DFT results

## Y2C2N4O in C2/c, +1% biaxial strain in the (001) plane
DFT (PBE) results
unit-cell edge length a: 12.99 Å
b: 5.975 Å
c: 5.841 Å
density: 4.142 g cm⁻³
average nearest-neighbor distance: 1.588 Å
shortest C nearest-neighbour distance: 1.232 Å

## WMo7 in P2/m
DFT (PBEsol) results
unit-cell edge length a: 2.714 Å
b: 8.858 Å
c: 5.192 Å
density: 11.56 g cm⁻³
average nearest-neighbor distance: 2.709 Å
conventional unit cell angle β: 100.0 degrees

## Nb4CN3 in No. 35
DFT-LDA results
unit-cell edge length a: 5.663 Å
b: 5.883 Å
c: 5.092 Å
density: 8.332 g cm⁻³
average nearest-neighbor distance: 2.204 Å

## MnZnO2 in No. 156, +0.8% uniaxial strain along [1-100]
DFT (PBEsol) results
remark: not the ground state
unit-cell edge length a: 3.316 Å
c: 10.60 Å
density: 5.042 g cm⁻³
average nearest-neighbor distance: 2.006 Å
shortest O nearest-neighbour distance: 1.985 Å
first-shell O bond distance (max.): 2.047 Å

## In2AlN3 in No. 119
DFT (PBE) results
unit-cell edge length a: 3.402 Å
c: 14.57 Å
density: 5.882 g cm⁻³
average nearest-neighbor distance: 2.056 Å

## ordered In0.75Ga0.25N in No. 156, -1.6% uniaxial strain along [0001]
DFT (PBE) results
unit-cell edge length a: 3.508 Å
c: 11.19 Å
density: 6.547 g cm⁻³
average nearest-neighbor distance: 2.093 Å
shortest N nearest-neighbour distance: 1.942 Å
first-shell N bond distance (max.): 2.191 Å

## 3R-MoSe2 in R3m, -3% biaxial strain in the (0001) plane
PBE+D3(BJ) results
unit-cell edge length a: 3.185 Å
c: 19.34 Å
density: 7.443 g cm⁻³
average nearest-neighbor distance: 2.511 Å
shortest Se nearest-neighbour distance: 2.510 Å
first-shell Se bond distance (max.): 2.512 Å
expt.: unstrained MoSe2 (3R, R3m): a = 3.296 Å; unstrained MoSe2 (hexagonal, P63/mmc): density 6.9 g/cm³ (298 K)

## ordered W0.75Mo0.25B2 in No. 156, -1.6% uniaxial strain along [0001]
DFT (PBE) results
unit-cell edge length a: 3.030 Å
c: 13.82 Å
density: 11.09 g cm⁻³
average nearest-neighbor distance: 1.939 Å
shortest W nearest-neighbour distance: 2.199 Å
first-shell W bond distance (max.): 2.359 Å

## BaO2 in No. 62, at 1.5 GPa
r2SCAN meta-GGA results
unit-cell edge length a: 8.534 Å
b: 5.336 Å
c: 4.297 Å
density: 5.747 g cm⁻³
average nearest-neighbor distance: 1.808 Å
shortest O nearest-neighbour distance: 1.465 Å
expt.: BaO2 (tetragonal, I4/mmm) at ambient pressure: density 5.43 g/cm³

## Cd5Hg2SeTe6 in No. 44, +3% biaxial strain in the (001) plane
r2SCAN meta-GGA results
unit-cell edge length a: 4.743 Å
b: 33.15 Å
c: 6.209 Å
density: 6.149 g cm⁻³
average nearest-neighbor distance: 2.805 Å
shortest Te nearest-neighbour distance: 2.844 Å

## MgZn4S4Se in No. 160, +0.75% uniaxial strain along [1-100]
DFT-LDA results
unit-cell edge length a: 3.843 Å
c: 47.02 Å
density: 4.106 g cm⁻³
average nearest-neighbor distance: 2.321 Å
shortest Zn nearest-neighbour distance: 2.296 Å
first-shell Zn bond distance (max.): 2.411 Å

## Cd2HgZn2S5 in No. 8, +1% uniaxial strain along [010]
DFT (PBE) results
unit-cell edge length a: 13.40 Å
b: 4.077 Å
c: 9.948 Å
density: 5.020 g cm⁻³
average nearest-neighbor distance: 2.443 Å
shortest Zn nearest-neighbour distance: 2.353 Å

## TeMoO6 in No. 123
DFT (PBEsol) results
unit-cell edge length a: 3.788 Å
c: 7.570 Å
density: 4.884 g cm⁻³
average nearest-neighbor distance: 1.890 Å

## MgCd2Te3 in No. 156
DFT (PBEsol) results
unit-cell edge length a: 4.584 Å
c: 11.19 Å
density: 5.153 g cm⁻³
average nearest-neighbor distance: 2.799 Å
shortest Te nearest-neighbour distance: 2.789 Å
first-shell Te bond distance (max.): 2.816 Å

## fluorite PrO2 in Fm-3m, at 8 GPa
DFT (PBEsol) results
unit-cell edge length a: 5.287 Å
density: 7.773 g cm⁻³
average nearest-neighbor distance: 2.289 Å
shortest Pr nearest-neighbour distance: 2.289 Å
first-shell Pr bond distance (max.): 2.289 Å
relative change in volume ΔV/V0: -3.866 %
expt.: PrO2 (fluorite, Fm-3m) at ambient pressure: a = 5.392 Å (298 K)

## Hf4Zr3Mn in No. 25
DFT (PBE) results
unit-cell edge length a: 3.184 Å
b: 9.947 Å
c: 5.496 Å
density: 9.947 g cm⁻³
average nearest-neighbor distance: 3.019 Å
shortest Hf nearest-neighbour distance: 2.939 Å

## Zn4S3O in No. 8, +2.4% biaxial strain in the (010) plane
DFT (PBEsol) results
unit-cell edge length a: 13.78 Å
b: 3.594 Å
c: 6.442 Å
density: 4.393 g cm⁻³
average nearest-neighbor distance: 2.171 Å
shortest O nearest-neighbour distance: 2.040 Å

## Cd2InSbO2 in I4/mmm, at 7.5 GPa
DFT (PBEsol) results
unit-cell edge length a: 4.276 Å
c: 11.24 Å
density: 7.976 g cm⁻³
average nearest-neighbor distance: 2.321 Å
shortest Cd nearest-neighbour distance: 2.240 Å
first-shell Cd bond distance (max.): 2.240 Å

## BN in No. 187
rev-vdW-DF2 results
unit-cell edge length a: 2.511 Å
c: 6.477 Å
density: 2.331 g cm⁻³
average nearest-neighbor distance: 1.449 Å
expt.: a = 2.504, c = 6.661 Å (α, hexagonal); BN (phase not stated): density 2.2 g/cm³ (293 K)

## Cu4In3GaO8 in P2/m, at 3 GPa
DFT (PBEsol) results
unit-cell edge length a: 5.539 Å
b: 3.189 Å
c: 11.50 Å
density: 6.507 g cm⁻³
average nearest-neighbor distance: 1.894 Å
shortest Ga nearest-neighbour distance: 1.983 Å

## Hf2Si3C5 in P3m1
r2SCAN meta-GGA results
unit-cell edge length a: 3.268 Å
c: 13.54 Å
density: 6.648 g cm⁻³
average nearest-neighbor distance: 1.952 Å

## TaMoS3Se in No. 156
PBE+D3(BJ) results
unit-cell edge length a: 3.259 Å
c: 12.13 Å
density: 6.726 g cm⁻³
average nearest-neighbor distance: 2.455 Å
shortest Ta nearest-neighbour distance: 2.457 Å
first-shell Ta bond distance (max.): 2.460 Å

## YIn2AlN4 in No. 139, at 8 GPa
DFT (PBE) results
unit-cell edge length a: 4.650 Å
c: 8.865 Å
density: 6.957 g cm⁻³
average nearest-neighbor distance: 2.141 Å
shortest Y nearest-neighbour distance: 2.325 Å
first-shell Y bond distance (max.): 2.452 Å

## SnSi4C5 in Imm2
r2SCAN meta-GGA results
unit-cell edge length a: 3.166 Å
b: 15.91 Å
c: 4.490 Å
density: 4.275 g cm⁻³
average nearest-neighbor distance: 1.904 Å

## WTi3O8 in No. 12, +1% biaxial strain in the (001) plane
r2SCAN meta-GGA results
unit-cell edge length a: 9.412 Å
b: 6.007 Å
c: 4.594 Å
density: 5.825 g cm⁻³
average nearest-neighbor distance: 1.973 Å
shortest W nearest-neighbour distance: 1.961 Å

## HoFeTl in No. 62
DFT (PBE) results
unit-cell edge length a: 7.194 Å
b: 4.257 Å
c: 8.449 Å

## OsIrSe4 in No. 10
rVV10 results
unit-cell edge length a: 5.310 Å
b: 3.693 Å
c: 6.491 Å
density: 9.111 g cm⁻³
average nearest-neighbor distance: 2.533 Å
conventional unit cell angle β: 90.11 degrees

## cubic Ag2O in Pn-3m
DFT (PBE) results
unit-cell edge length a: 4.810 Å
density: 6.915 g cm⁻³
average nearest-neighbor distance: 2.083 Å
expt.: a = 4.726 Å (cubic C3), density 7.1 g/cm³ (293 to 298 K)

## Mo3ReS8 in No. 44
PBE+D3(BJ) results
unit-cell edge length a: 3.133 Å
b: 24.10 Å
c: 5.452 Å
density: 5.893 g cm⁻³
average nearest-neighbor distance: 2.392 Å
shortest Re nearest-neighbour distance: 2.371 Å

## ScInZr2N4 in No. 65
DFT (PBEsol) results
unit-cell edge length a: 6.413 Å
b: 9.187 Å
c: 3.222 Å
density: 6.967 g cm⁻³
average nearest-neighbor distance: 2.263 Å

## ZrNbCN in No. 160, +1% biaxial strain in the (0001) plane
DFT (PBEsol) results
unit-cell edge length a: 3.217 Å
c: 15.55 Å
density: 7.510 g cm⁻³
average nearest-neighbor distance: 2.244 Å
shortest Zr nearest-neighbour distance: 2.281 Å
first-shell Zr bond distance (max.): 2.302 Å

## Dy3Ni2Si3 in No. 63
DFT (PBE) results
unit-cell edge length a: 4.147 Å
b: 10.13 Å
c: 13.86 Å